DFT results

At the HSE06 on r2SCAN+rVV10 geometries level, Si-substituted Pca2₁ HfO2, 6.25% of cation sites (in-plane lattice fixed to the polar phase's (111) plane at 0% biaxial strain, most stable orientation of this phase, one Hf30Si2O64 special quasirandom structure) (remark: not checked against measurements) shows a calculated band gap (counting any defect levels) of 6.10 eV.
According to ωB97M-V//r2SCAN+rVV10, H2 adsorbed on OH-terminated a-SiO2 (4.1 groups/nm²) following O–H* + Mo[N(CH3)2]4(g) → O–Mo[N(CH3)2]3* + HN(CH3)2(g) (lateral cell area: 1.45 nm²) (remark: not checked against measurements; one patch of a glass that a learned potential made; the adsorbed molecule has a nearly broken bond; the slab has a lower form) has a molecular adsorption energy (negative if bound) of 0.13 eV.
At the r2SCAN+rVV10 level, non-polar orthorhombic (Pbcn) HfO2 with Ca on 3.12% of the cation sites and compensating vacancies on 1.56% of the O sites (clamped to the polar phase's (001) plane at -2% biaxial strain, in its own lowest orientation, one quasi-random Hf31CaO63 cell) shows a volume per cation site of 35.96 Å³ and a mean in-plane stress (positive if tensile) of -3.1 GPa.
According to rev-vdW-DF2, an ordered monolayer of the carboxylic acid C13H26O2 (R-COOH → RCOO* + H*, R = dodecyl, H* on a surface anion) on (-111) face of bare monoclinic ZrO2 (packing density 4.51 molecules/nm², 2 per supercell) has a number of gauche bonds in the tails of 0 per cell, a mean number of bonds to the surface of 1.5 per molecule and a mean bond length from the molecule's O to the surface's Zr of 2.22 Å.
According to ωB97M-V//ωB97X-D3(BJ), the unimolecular gas-phase decomposition of CF3CO to CF3 + CO (parent molecule: trifluoroacetyl radical) (remark: not checked against measurements) has a bond dissociation energy at 0 K of 0.27 eV.
At the rev-vdW-DF2 level, the elementary step CH3CH2CH2CH3* → CH3CH2CH2CH2* + H* on the Al-terminated (110) surface of γ-TiAl (remark: not checked against measurements) shows a reaction energy (each species adsorbed separately) of 0.21 eV.
According to PBEsol, O randomly substituted for C in TaC [Fm-3m] (C-site fraction 6%, overall site fraction 2.9/100) has a shortest distance from O to the nearest O of 2.94 Å, a shortest distance from O to the nearest C of 3.04 Å, a shortest distance from O to the nearest Ta of 2.18 Å, a shortest distance from C to the nearest C of 3.08 Å, a shortest distance from C to the nearest Ta of 2.07 Å and a shortest distance from Ta to the nearest Ta of 2.95 Å.
At the r2SCAN+rVV10//rev-vdW-DF2 level, the elementary step *CH2NH2 → *CHNH2 + *H on the Si/Ti-terminated (131) facet of TiSi2 (C54 structure, a < b < c) (remark: not checked against measurements) shows a reaction energy (each species adsorbed separately) of 0.14 eV.
At the PBEsol + Boltzmann transport with a constant relaxation time level, In [I4/mmm] (r2SCAN-relaxed structure) (remark: the same calculation in r2SCAN missed its lab check on Hall coefficients for a constant mean free path; the mean Hall coefficient's sign depends on the scattering that is assumed) shows an ordinary weak-field Hall coefficient at 295 K (negative if electron-like) (field along a) of -0.414 ×10⁻¹⁰ m³/C, an ordinary weak-field Hall coefficient at 295 K (negative if electron-like) (field along c) of 0.258 ×10⁻¹⁰ m³/C and an ordinary weak-field Hall coefficient at 295 K (negative if electron-like) (averaged over directions) of -0.190 ×10⁻¹⁰ m³/C.
According to r2SCAN with HSE06 band edges, manganese on the silicon site (Mn_Si) in β-Si3N4 [P63/m] (remark: this method missed its lab check on levels) has a zero phonon line (hole capture at charge -2) of 3.29 eV, a relaxation energy (hole capture at charge -2) of 0.73 eV, a mean phonon energy (hole capture at charge -2) of 101 meV, a lower bound on the Huang Rhys factor (hole capture at charge -2) of 7.2, a classical barrier to nonradiative capture (hole capture at charge -2) of 2.24 eV and an emission width at 300 K (hole capture at charge -2) of 0.65 eV.
At the LDA level, CaZrO3 with the perovskite structure (pseudomorphic (111) layer, equibiaxial strain +2%, crystal symmetry P21/c, pseudocubic axis convention a ≤ b ≤ c) (remark: the same calculation in PBEsol on the r2SCAN+rVV10 structure missed its lab check) shows an optical permittivity along a of 4.71, an optical permittivity along b of 4.71 and an optical permittivity along c of 4.64.
According to r2SCAN, a Zn atom (bonded to 4 O; 2.60 Å from the defect) at interstitial H (charge +1; as a hydroxyl; nearest metals Ga at 2.4 Å, Zn at 2.6 Å, Ga at 2.6 Å, Ga at 3.1 Å and Zn at 3.1 Å) in InGaZnO4 (amorphous) (remark: such values missed their lab check; a learned potential made the glass) has a quadrupole coupling C_Q of ⁶⁷Zn of 23.0 MHz and a field-gradient asymmetry η of 0.62.
According to PBE0-D3(BJ) on r2SCAN+rVV10 geometries, the reaction Si-CH3 + H2O → Si-OH + CH4 of one molecule with one Si-CH3 bond in organosilicate glass (SiCOH) with CH3/Si = 2/3 (Si27C18O45H54 model) (scission of a representative 1.84 Å bond, with 3 O and 1 C around the attacked silicon and 3 H and 1 Si around the leaving carbon, whose other bonds lie 110°, 111° and 111° from it) (remark: the same calculation in r2SCAN+rVV10 missed its lab check on reaction energies; the glass is a bond-switching model) has a reaction energy (from the free gas and the empty glass, with the by-product removed to the gas, negative if favourable) of -1.01 eV.
According to r2SCAN+rVV10, trichloro(cyclopentadienyl)hafnium adsorbed on a full inhibitor layer of butanethiol (bound by BuSH → C4H9S* + ½ H2; 5.7 per nm²), less one molecule per cell, on bare (0001) face of ruthenium (lateral cell area: 1.57 nm²) has a shortest distance from the molecule's Cl to an inhibitor's H of 2.88 Å, a height of the precursor's Hf above the undisturbed layer's top heavy atom of 1.3 Å and a net Bader charge of the adsorbed molecule of 0.00 e.
At the RPBE level, an atom of chlorine replacing aluminum at the coincidence interface joining the (110) face of NiAl to the (0001) face of ruthenium (area per solute 0.93 nm², surface cell ratio 8:15, relative rotation 30°, residual Ru strain -0.2% / -2.2%) (remark: the same calculation in r2SCAN missed its lab check; an idealized interface, with no sites tried inside the Ru; the conductor would break within itself first) shows a Rice-Wang change in the work of separation per solute atom (negative if embrittling) (solute on the Ru fracture surface) of -3.24 eV.
At the optB88-vdW//rev-vdW-DF2 level, *Al(CH3)3 → *Al(CH3)2 + *CH3 on the Al-terminated (100) facet of RuAl (remark: this method puts whole depositions too far uphill) shows a reaction energy (each species adsorbed separately) of 0.37 eV.
At the PBE0-D3(BJ) level, gaseous SiCl4(SMe2) shows a Si-Cl distance (centre to ligand) of 2.027 Å, a Si-S distance (centre to ligand) of 3.868 Å, an intrinsic atomic orbital charge on the central Si of 1.13 e and a Bader charge on the central Si of 2.96 e.
At the PBEsol + Landauer transport level, S substituting for Al at the Σ5 (310)[001] symmetric tilt grain boundary in L12 Al3Sc (solute coverage 0.95 atoms/nm²) (remark: the same calculation in r2SCAN missed its lab check on pure metals' clean boundaries; may not be converged) shows a specific resistance added to the clean boundary's of 0.31 fΩ m², a specific resistance of 2.07 fΩ m², a mean electron reflection probability of 54.6 % and a Landauer conductance per area of 0.2640 ×10¹⁵ S/m².
At the CCSD(T)//ωB97X-D3(BJ) level, the gas-phase dissociative ionization e⁻ + InMe(iBu) → InMe + iBu⁺ (rearranged) + 2 e⁻ (remark: not checked against measurements) shows a thermochemical threshold energy at 0 K of 7.53 eV.
According to a collision-limit estimate on r2SCAN-D4//PBE0-D3(BJ), the gas-phase reaction Ti(NMe2)(OMe)3 → Ti(NMe2)(OMe)2 + OMe (remark: not checked against measurements) has a log10 of an upper bound on the high-pressure rate constant in s⁻¹ (200 °C) of -25.0, a log10 of an upper bound on the high-pressure rate constant in s⁻¹ (300 °C) of -17.3 and a log10 of an upper bound on the high-pressure rate constant in s⁻¹ (400 °C) of -11.9.
According to r2SCAN, Si substituting for Co at the coincidence interface of B20 CoSi(001) with bcc Ta(110) (one antisite defect in every 1.15 nm², 6:15 surface cells coincident, 1° twist, Ta lattice strained by 2.7% and -3.2%) (remark: this method missed its lab check; an idealized interface, with no sites tried inside the Ta; the host has moments that may be an artifact; the interface was relaxed in a higher electronic state; the conductor would break within itself first) has a Rice-Wang change in the work of separation per antisite atom (negative if embrittling) (antisite atom on the Ta fracture surface) of -0.24 eV and a change in the work of separation per area (antisite atom on the Ta fracture surface) of -0.03 J/m².
According to TASK on r2SCAN+rVV10 geometries, a shorted capacitor of polar (Pca21) Hf0.5Zr0.5O2 (001) between W(110) electrodes (8 cation planes thick, ordered alloy, bcc W strained to fit the film, abrupt single-domain model, polarization counted from cubic fluorite, with 1 O removed for each outermost cation at its top interface, polarized toward the top interface) (remark: the same calculation in HSE06 missed its lab check) has an electron barrier (interface that the polarization points away from) of 1.66 eV, an electron barrier (interface that the polarization points toward) of 0.60 eV, a hole barrier (interface that the polarization points away from) of 3.65 eV and a hole barrier (interface that the polarization points toward) of 4.71 eV.
At the r2SCAN ΔSCF level, an O atom (neighbours Ga at 1.88 Å (which has 4 O), In at 2.05 Å (5 O), In at 2.06 Å (5 O); 2.43 Å from the defect) at an O vacancy (charge 0; the missing O was bonded to 3 In and 1 Zn; nearest metals Zn at 1.8 Å, In at 2.1 Å, In at 2.6 Å, In at 2.7 Å and Ga at 3.1 Å) in amorphous multicomponent oxide with In, Ga and Zn cations in a mole ratio of 4:2:3 (remark: not checked against measurements; a learned potential made the glass) shows a core-level O 1s binding-energy shift (relative to its element's mean in the defect-free film) of -0.03 eV.
At the r2SCAN + a Boltzmann size-effect model level, bcc W (single-crystalline, (111) top surface, in-plane current with I ⟂ [10-1], specularity parameter p = 0 at all surfaces) (remark: not checked against measurements) shows a square-wire resistivity at 295 K (5 nm wide) of 21.7 μΩ cm, a square-wire resistivity at 295 K (10 nm wide) of 13.2 μΩ cm and a square-wire resistivity at 295 K (20 nm wide) of 8.95 μΩ cm.